DFT results

## an extra N atom in amorphous Ru80P20, in one cell, at the highest saddle of the easiest endless path, with nearby atoms Ru 1.87, Ru 1.89, Ru 1.93 Å away
DFT (r2SCAN) results
remark: a learned potential made the glass
q_Bader(N): -0.95 e
N partial volume (approx.): 10.3 Å3
largest displacement of any host atom (here Ru): 0.56 Å

## fluorine substituting for oxygen in amorphous gallium zinc oxide with Ga:Zn = 1:2, at an O site originally bonded to Ga at 1.83 Å, Ga at 1.85 Å, Zn at 1.99 Å
DD-PBE0 results
remark: a learned potential made the glass; not checked against measurements; one site in one model; includes a lasting rearrangement of the glass
Fermi level, counted upwards from the conduction band minimum, at which the ion takes two electrons and parts into a neutral O vacancy and a distant ion (charge +1): -0.14 eV

## β-gallium(III) oxide [C2/m], complex formed by gallium-site iron and gallium-site zinc (Fe_Ga–Zn_Ga), charge 0, spin 2, on the Ga site with 4 O at a mean 1.84 Å and the Ga site with 6 O at a mean 2.00 Å, about C1 symmetry, nucleus: O with 2 Ga at 1.85 to 1.94 Å and 1 Fe at 1.96 Å, 1.96 Å from the atom with the most spin
hybrid DFT (HSE06) results
p-projected spin magnetization within the atom's PAW sphere: 0.118 electrons

## O vacancy close to the Si(001)/Si2N2O interface, 1.8 Å into the amorphous Si2N2O from interface 2, at a site bonded to 2 Si
DFT (r2SCAN) results
remark: one site in one model; one charge is only metastable; the defect moves or rebonds away from this site; its rebonding leaves an atom further out short of a bond; the same calculation in HSE06 missed its lab check
(+2/+1) charge transition level above the Si VBM: -1.15 eV

## α-cristobalite SiO2(101) with 4.9 single silanols per nm², band of the Ge-O stretch of O bonded to Ge and Hf (mixed with the Hf-O stretch of O bonded to Ge and Hf; one mode per cell) at the reacting site after the step Ge-O-H* + HfCl4 → Ge-O-HfCl3* + HCl (earlier: GeCl4 binds at O-H and loses Cl as HCl, then H2O replaces the grafted group's Cl with OH, releasing HCl (three times)), 1.6 nm² cell
DFT (PBEsol) results
remark: such values missed their lab check in r2SCAN+rVV10; the product may have lower forms
vibrational frequency in the harmonic approximation: 832 cm^-1

## H diffusion into the Si-terminated PtSi(011) surface, axes b < a < c, the most weakly bound atom of an adsorbed layer of 10.1 H atoms/nm² (8 per cell), with the others left on the surface, from its most stable site on the surface to that up to 2.37 Å deep
RPBE on rescaled rev-vdW-DF2 geometries results
remark: not checked against measurements; metastable, as a structure with two adatoms bonded lies lower
overall barrier height excluding zero-point energy: 1.32 eV

## zinc-blende aluminum antimonide, aluminum-site calcium (Ca_Al), in the growth that favours it most, with chemical potentials relative to the elements of -2.25 eV for Ca and -0.48 eV for Al
r2SCAN+rVV10 with HSE06 band edges results
remark: not checked against measurements
E_form at the VBM (q = 0): 2.31 eV
E_form at the VBM (q = -1): 2.69 eV
midgap formation energy: 1.82 eV

## amorphous In-Ga-Zn oxide (In:Ga:Zn = 1:1:2), O atom (bonded to 2 In and 2 Zn; 3.54 Å from the defect) at an O vacancy (charge +2; the missing O was bonded to 4 In; nearest metals In at 2.3 Å, In at 2.4 Å, In at 2.4 Å, Zn at 2.8 Å and In at 3.3 Å)
LAK on r2SCAN geometries results
remark: such values missed their lab check; a learned potential made the glass; includes a lasting rearrangement of the glass
¹⁷O NMR quadrupolar coupling parameter C_Q: 1.77 MHz

## the second transition state in the aqueous cleavage of the Si-Ge bond of Si(OH)3-GeH3 (a cluster model of SiGe) by OH⁻ with N(CH3)4⁺, 3 further explicit waters, etchant at 1 mol/L, its parts already together, associative path; at this point: Si-Ge breaks
B3LYP-D4/C-PCM results
r(Si–Ge_leaving): 2.926 Å
abs(ν_imag): 123 cm^-1

## Mo(110)/m-HfO2(010)/Mo(110) stack with 5.6 extra O atoms per nm², O atom (bonded to 1 Mo at 1.93 Å and 1 Hf at 1.98 Å with an angle of 111°; 2.4 Å from the defect's centre; 2.0 Å into the monoclinic HfO2(010) from the electrode's outer plane) at interstitial H (4.1 Å into the monoclinic HfO2(010) from the electrode's outer plane) in a stack
r2SCAN ΔSCF results
remark: atoms' shifts narrowly missed their lab check; one small model of the interface; includes a wider rearrangement of the stack; atoms move off their sites; the oxide's binding energies are probably too high
Fermi-level-referenced O 1s binding energy (calibrated with one measured line): 529.55 eV

## product complex (PC) for the silylation Rh(CH2CHCH2)3(g) + Si2Cl6(g) → Rh(CH2CHCH2)2(SiCl3)(g) + SiCl3CH2CHCH2(g), singlet
ωB97X-D3(BJ) results
Rh–C separation for the bond that undergoes scission in the reaction: 2.23 Å
Mayer bond order of the Rh–C bond broken in the reaction: 1.06
length of the silicon–silicon bond that breaks during the reaction: 5.06 Å
Mayer index for the Si–Si bond that undergoes scission: 0.00
d(Rh–Si) for the bond formed by the reaction: 2.30 Å
MBO of the Rh–Si bond that forms in the reaction: 0.86

## elementary step SiH3N(CH3)2* → N(CH3)2* + SiH3* over the Si termination of CoSi2(111) in the presence of preadsorbed cobalt (5.4 atoms/nm²), 1.12 nm² cell
harmonic transition-state theory on r2SCAN+rVV10//rev-vdW-DF2 results
remark: the same calculation in rev-vdW-DF2 missed its lab check on clean surfaces' barriers; may include the slab's own magnetism; may be too fast, as any rise to the separated fragments isn't counted
log10 of the reactive sticking coefficient at 300 °C: 0.0

## hydrolytic Ge–O scission in aqueous acid (H3O⁺) of the Ge(OH)3-OSiH3 cluster representing the oxide of SiGe, 2 further explicit waters, etchant at 1 mol/L, associative path
r2SCAN-D4/SMD//B3LYP-D4 results
remark: this method missed its lab check; probably too high, as the hydronium must stay beside the bond
largest free energy barrier at 25 °C measured from the reactants or any preceding minimum: 50.3 kJ mol⁻¹
log10 of the per-bond transition state theory rate in s⁻¹ at 25 °C in 1 M etchant: 4.0

## wurtzite GaN [P63mc], F on N's site next to Fe on Ga's site, charge +1, spin 2, about Cs symmetry, nucleus: Fe with 3 N at 1.94 to 1.95 Å, part of the defect and with the most spin
hybrid DFT (HSE06) results
remark: transition-metal guests' couplings missed their lab check; the orbital term is left out, and may be large
isotropic ⁵⁷Fe hyperfine coupling constant A_iso: -16.8 MHz
anisotropic ⁵⁷Fe hyperfine coupling constant b (A∥ = a + 2b): -5.11 MHz

## wurtzite CdS, space group P6₃mc (No. 186), doped with Al at 2.78% of the Cd sites (5.5×10^20 cm^-3), periodic array of neutral dopants, at the undoped r2SCAN+rVV10 lattice, no spin-orbit coupling
TASK on r2SCAN geometries results
remark: not checked against measurements
rms electron–impurity matrix element times supercell volume at momentum transfer 0.47 Å⁻¹, 0.85 eV from the band edge: 56 eV Å³

## α-Al2O3 [R-3c], interstitial Cu, charge +2, 1 unpaired electron, no free-carrier scattering, 1e20 defects/cm³, averaged over directions
r2SCAN + T-matrix and Boltzmann transport results
remark: this method missed its lab check on dopants that give free carriers; the defect's scattering is probably a little low; leaves out scattering by the defect's spin or reorientation
relative reduction in κ_ph (300 K): 40 %
additional thermal resistivity at 300 K: 17 m K/kW

## indium(III) phosphide (InP) [F-43m], ordered alloy with silicon at a site fraction x = 1/8 on the indium sublattice, neutral In7SiP8 cell of symmetry F-43m, in tension along [111], other stresses relaxed
RPBE results
σ_true (tension, ε = 1%): 0.68 GPa
σ_true (tension, ε = 2.5%): 1.74 GPa
σ_true (tension, ε = 5%): 3.62 GPa
σ_true (tension, ε = 7.5%): 5.36 GPa
σ_true (tension, ε = 10%): 6.88 GPa
σ_true (tension, ε = 12.5%): 8.02 GPa

## 2H-molybdenum diselenide, interstitial platinum atom (Pt_i), with the pure elements as reservoirs
hybrid DFT (HSE06) results
remark: a lower state may be missing; a hybrid suits this metal reservoir poorly; not checked against measurements
midgap formation energy: 1.72 eV
favored charge state for the Fermi level at the gap center: 0.00 e
E_form at the VBM (q = 0): 1.72 eV

## 3C-SiC [F-43m], interstitial Mn, charge +1
DFT (r2SCAN) results
direction-independent on-site spring constant k of manganese: 37.1 eV/Å²

## HNMe2 adsorbed on fluorinated wurtzite ZnO(0001), with 5.6 bridging F per nm², coverage 0.92 per nm², intact
r2SCAN+rVV10 results
remark: the slab has an unscreened polarization field; a bond of the surface opens
min. d(N–Zn), adsorbate N to surface Zn: 2.04 Å
shortest hydrogen bond donated by the adsorbate's N-H group, H···F distance: 1.72 Å
largest Δd(N-H) on adsorption: 0.024 Å
largest Δd(C-N) on adsorption: 0.021 Å

## the reaction Ir(hfac)(CO)2(g) + 5/2 H2(g) → Ir(s) + 2 CF3CHO(g) + 2 CO(g) + CH4(g), hfac: hexafluoroacetylacetonate
optB88-vdW//rev-vdW-DF2 results
remark: this method missed its lab check, putting depositions too far uphill
E_elec(products) − E_elec(reactants): 1.00 eV
reaction free energy at 200 °C with each gas at 1 bar: -0.43 eV
reaction free energy at 300 °C with each gas at 1 bar: -0.76 eV
reaction free energy at 400 °C with each gas at 1 bar: -1.08 eV

## C-type yttria, complex formed by yttrium-site aluminum and oxygen-site nitrogen (Al_Y–N_O), charge +3, on the Y site with 6 O at 2.25 to 2.33 Å, atom: Y with 5 O at 2.15 to 2.31 Å and 1 N at 2.65 Å, 2.4 Å from the defect
DFT (r2SCAN) results
Y Bader charge q (ground state): 2.17 e
change in Y Bader charge relative to the perfect crystal: -0.03 e

## aqueous conversion of [Ga(C8H4O4)(H2O)4]⁺ (octahedral, singlet, ligand bound by 2 carboxyl O) to [Ga(C8H5O4)(OH)(H2O)4]⁺ (octahedral, singlet, ligand bound by 1 carboxyl O, protonated at carboxyl O), balanced by liquid water; ligand, in any protonation state: phthalate
ωB97M-V/SMD//B3LYP-D4 with no outer waters results
remark: not checked against measurements
Gibbs energy change under standard-state conditions at 25 °C: 6.4 kJ mol⁻¹

## β-Si3N4(0001) with 6.0 NH2 and 6.0 NH per nm², reaction Al-N-H* + BCl3 → Al-N-BCl2* + HCl (next cycle's ligand exchange; following N-H* + AlMe3 → N-AlMe2* + CH4 and then N-AlMe2* + NH3 → N-AlMe(NH2)* + CH4 and then N-AlMe(NH2)* + NH3 → N-Al(NH2)2* + CH4; the grafted Al is bonded to one N and two NH2 of the surface), 1.50 nm² cell
HSE06-D3(BJ)//r2SCAN+rVV10 results
computed band gap of the thin slab before the reaction step (surface states included): 4.17 eV
highest occupied level of the slab relative to the vacuum level before the reaction: -5.02 eV
pre-reaction slab LUMO (vs. vacuum): -0.85 eV
computed HOMO–LUMO gap of the thin slab at the TS (including surface states): 4.82 eV
computed post-reaction bandgap of the thin slab with surface states included and any volatile product desorbed: 4.49 eV
top of the slab's occupied states referenced to vacuum after the step once any gaseous product has left: -5.87 eV

## O interstitial at SiO2/4H-SiC interfaces on the two polar faces, 3.9 Å into the amorphous SiO2 from interface 2, the C face, (000-1), of 4H-SiC against SiO2, bonded to 2 Si at charge 0, bonded to 2 Si at charge -2
TASK results
remark: one site in one model; one charge is only metastable; includes a wider rearrangement of the stack; its rebonding leaves an atom further out short of a bond; the defect moves or rebonds away from this site; not converged with the cell's size; its depth differs with its charge; the same calculation in HSE06 missed its lab check
E_t − E_v (-1/-2), 4H-SiC: -0.44 eV

## reaction Sc(N(CH3)2)3* → Sc(CH3NCH2)(N(CH3)2)2* + H* on Al/Sc-terminated Al3Sc(111) precovered with 6.9 CH3 per nm², 2.03 nm² cell
rev-vdW-DF2 results
remark: this method missed its lab check on clean surfaces' barriers
activation energy from the adsorbed reactant: 1.29 eV
transition-state energy referenced to the vapour-phase reactant: 0.08 eV

## hafnium substituting for indium near the interface of amorphous HfO2 on amorphous In2O3, 3.0 Å into the amorphous In2O3 from interface 1, at a site bonded to 6 O, Fermi level at the VBM of amorphous In2O3, against hcp Hf and tetragonal In
HISS results
remark: one site in one model; includes a wider rearrangement of the stack; not converged with the cell's size; a hybrid's energy for a metal is a doubtful reference; not checked against measurements
ΔE_f, charge state +3: -12.43 eV

## Zn/Hf co-substituted wurtzite GaN with cation-site fractions of 8.33% Zn and 8.33% Hf, (0001) film at -2% biaxial strain, one quasi-random Ga40Zn4Hf4N48 cell, uniform polarization reversal through the layered hexagonal structure
DFT-LDA results
remark: not checked against measurements
polarization switching barrier: 559.3 meV per formula unit
ΔE between final and initial polarization states, E_final − E_initial, with dopants kept on their original sites: 2.2 meV per formula unit
spontaneous polarization P_s (half the switched charge along c): 139.5 μC cm⁻²

## anatase TiO2(001) ALD starting surface with 4.7 terminal hydroxyls (OH) per nm², reaction O-H* + MoO2Cl2 → O-MoO2Cl* + HCl (first ligand exchange), 1.28 nm² cell
HSE06-D3(BJ)//r2SCAN+rVV10 results
remark: r2SCAN+rVV10 missed its lab check on barriers; a more strongly bound state lies off this path; the path ends above the lowest product, and the step's own rise may be far lower
overall kinetic barrier for reaction and desorption (largest cumulative climb between any state and a later one): 0.74 eV

## monoclinic YAl3N4 [Cm], yttrium-site niobium (Nb_Y), an ordered alloy
DFT (r2SCAN) results
nearest-neighbour distance d_NN of Nb (neighbour: N), charge +2: 1.90 Å
niobium displacement from the lattice site in the +2 charge state: 0.01 Å
nearest-neighbour distance d_NN of Nb (neighbour: N), charge +1: 1.97 Å
niobium displacement from the lattice site in the +1 charge state: 0.04 Å

## cubic ordered ZnSe0.25S0.75 [P-43m], interstitial silicon atom (Si_i), an ordered alloy
DD-RSH-CAM results
remark: a lower state may be missing; the guest may have taken a host atom's site; this method missed its lab check
highest stable defect charge state: 4 e
lowest thermodynamically stable charge state: -2 e

## Y-doped GaAs (F-43m, 3.4×10²⁰ cm⁻³, 1.56% of Ga sites substituted), periodic array of neutral dopants, at the undoped r2SCAN lattice, no spin-orbit coupling
TASK on r2SCAN geometries results
remark: not checked against measurements
rms electron–impurity matrix element times supercell volume at momentum transfer 0.96 Å⁻¹, 0.43 eV from the band edge: 62 eV Å³